Simulation summary

Within transition-state theory on HSE06-D3(BJ)//r2SCAN+rVV10, the reaction [C4H9S]* + HfCl4 → Cl* + [C4H9S]HfCl3 at a full inhibitor layer of butanethiol (bound by BuSH + OH* → C4H9S* + H2O; 3.1 per nm²) on a-Ta<sub>2</sub>O<sub>5</sub> (4.7 OH/nm²) (A = 1.27 nm², P = 10 Pa) (remark: not checked against measurements; a lower path may exist; from a constrained structure, not a true saddle; in the adsorbed product the ligand only bridges to the surface; one patch of a glass that a learned potential made; the product can fall back, so it assumes a further step that takes 1 s; the products lie above the transition state; the slab has a lower form; the top may be a constrained point on the way into the layer; with estimated vibrations) is found to have a log10(net TOF / s⁻¹) at 150 °C, without competing reactions of -6.5, a log10(net TOF / s⁻¹) at 250 °C, without competing reactions of -4.4 and a log10(net TOF / s⁻¹) at 350 °C, without competing reactions of -0.9. The reaction [C2H3O2]* + Hf(NMe2)4 → NMe2* + [C2H3O2]Hf(NMe2)3 (Hf(NMe2)4 = tetrakis(dimethylamido)hafnium) at a full inhibitor layer of acetic acid (bound by AcOH + OH* → C2H3O2* + H2O; 3.4 per nm²), less one molecule per cell, on a-SiO<sub>2</sub> (4.1 OH/nm²) (A = 1.45 nm² per cell) was studied in optB88-vdW//r2SCAN+rVV10 (remark: not checked against measurements; one patch of a glass that a learned potential made; the slab has a lower form), where its reaction energy from the separated reactants to the adsorbed products equals -1.77 eV and its overall reaction energy, separated reactants to separated products equals -0.58 eV.